Calculated properties

crystal  system  functional  remark  result
amorphous Hf2Si2O5N2 network  reaction Si-O + NH3 → Si-NH2 + H-O of one molecule with one Si-O bond, at one 1.59 Å bond picked as typical, with the attacked Si bonded to 4 O, and the leaving O to 1 Si and 1 Hf at an angle of 129° to the bond, before the molecule comes  r2SCAN+rVV10  a learned potential made the glass  attacked-Si Bader charge 3.24 e; partial charge (Bader) on the leaving O -1.50 e
amorphous Si4O5N2  reaction Si-O + HBr → Si-Br + H-O of one molecule with one Si-O bond, at one 1.66 Å bond picked as typical, with the attacked Si bonded to 3 O and 1 N, and the leaving O to 2 Si at an angle of 93° to the bond, with the molecule beside it, before it reacts  r2SCAN+rVV10  a learned potential made the glass  attacked-Si Bader charge 3.21 e; partial charge (Bader) on the leaving O -1.62 e; atoms-in-molecules (AIM) net charge of the molecule's bromine -0.21 e; q_Bader(transferred H) 0.22 e
Si52N56H16 supercell representing Si-rich amorphous SiN:H with 13 at% H  reaction Si-H + NH3 → Si-NH2 + H2 of one molecule with one Si-H bond, at one 1.49 Å bond picked as typical, with the attacked Si bonded to 1 H, 2 N and 1 Si, and the leaving H to 1 Si, in the product  r2SCAN+rVV10  the glass is a bond-switching model  attacked-Si Bader charge 2.44 e; atoms-in-molecules (AIM) net charge of the molecule's nitrogen -1.60 e
organosilicate glass (SiCOH) with one methyl group to each Si (modelled as Si22C22O33H66)  reaction Si-CH3 + CH3OH → Si-OCH3 + CH4 of one molecule with one Si-CH3 bond, at one 1.84 Å bond picked as typical, with the attacked Si bonded to 3 O and 1 C, and the leaving C to 3 H and 1 Si at angles of 110°, 111° and 112° to the bond, with the molecule beside it, before it reacts  r2SCAN+rVV10  the glass is a bond-switching model  attacked-Si Bader charge 3.15 e; partial charge (Bader) on the leaving C -0.80 e; atoms-in-molecules (AIM) net charge of the molecule's oxygen -1.20 e; q_Bader(transferred H) 0.63 e
amorphous silicon oxycarbide with 9% C and no H (modelled as Si42C10O64)  reaction Si-C + CH3OH → Si-OCH3 + H-C of one molecule with one Si-C bond, at one 2.05 Å bond picked for a low transition state, with the attacked Si bonded to 2 O and 2 C, and the leaving C to 4 Si at angles of 100°, 101° and 113° to the bond, in the product  r2SCAN+rVV10  the glass is a bond-switching model  attacked-Si Bader charge 3.12 e; partial charge (Bader) on the leaving C -2.13 e; atoms-in-molecules (AIM) net charge of the molecule's oxygen -1.38 e; q_Bader(transferred H) 0.05 e
a-SiC:H (42 at.% H, Si40C44H60)  reaction Si-Si + CH3OH → Si-OCH3 + H-Si of one molecule with one Si-Si bond, reactant complex, at a typical 2.47 Å Si–Si bond, attacked Si bonded to 3 C and 1 Si, leaving Si to 3 C and 1 Si at 94°, 119° and 126° to the bond  r2SCAN+rVV10  the glass is a bond-switching model  attacked-Si Bader charge 1.95 e; partial charge (Bader) on the leaving Si 2.06 e; atoms-in-molecules (AIM) net charge of the molecule's oxygen -1.21 e; q_Bader(transferred H) 0.61 e
amorphous SiOₓ with x = 1.75 (modelled as Si40O70)  reaction Si-Si + HBr → Si-Br + H-Si of one molecule with one Si-Si bond, at one 2.35 Å bond picked as typical, with the attacked Si bonded to 3 O and 1 Si, and the leaving Si to 3 O and 1 Si at angles of 106°, 109° and 117° to the bond, with the molecule beside it, before it reacts  r2SCAN+rVV10  the glass is a bond-switching model  attacked-Si Bader charge 2.50 e; partial charge (Bader) on the leaving Si 2.48 e; atoms-in-molecules (AIM) net charge of the molecule's bromine -0.15 e; q_Bader(transferred H) 0.17 e
SiO2 glass with six Si atoms per OH group (represented by Si36O75H6)  reaction Si-OH + HBr → Si-Br + H2O of one molecule with one Si-OH bond, at one 1.62 Å bond picked for a low transition state, with the attacked Si bonded to 4 O, and the leaving O to 1 H and 1 Si at an angle of 124° to the bond, with the molecule beside it, before it reacts  r2SCAN+rVV10  the glass is a bond-switching model  attacked-Si Bader charge 3.26 e; partial charge (Bader) on the leaving O -1.46 e; atoms-in-molecules (AIM) net charge of the molecule's bromine -0.10 e; q_Bader(transferred H) 0.15 e
a-SiO_x with x = 1.5 (simulation cell: Si44O66)  reaction Si-Si + HCl → Si-Cl + H-Si of one molecule with one Si-Si bond, typical 2.37 Å Si–Si bond, attacked Si bonded to 3 O and 1 Si, leaving Si to 2 O and 2 Si at angles 99°, 109°, 117° to the bond, transition state  r2SCAN+rVV10  the glass is a bond-switching model; other bonds change too  attacked-Si Bader charge 2.88 e; partial charge (Bader) on the leaving Si 2.00 e; atoms-in-molecules (AIM) net charge of the molecule's chlorine -0.54 e; q_Bader(transferred H) -0.47 e